reaction CH2C(CH)C(CH2)O* + O* → CH2C(C)C(CH2)O* + OH* on the Ru(10-11) surface
functional: RPBE//rev-vdW-DF2
activation barrier from the separately adsorbed reactants: 1.45 eV

reaction N(CH3)2* + O* → CH3NCH2* + OH* on the Mo(110) surface
functional: RPBE//rev-vdW-DF2
remark: a lower path, on which other bonds change too, may exist
activation barrier from the separately adsorbed reactants: 1.44 eV